{"formula": "CoZnS2", "sg": "Cm", "xc": "DFT-PBE", "magnetic moment [μB per atom]": 0.00}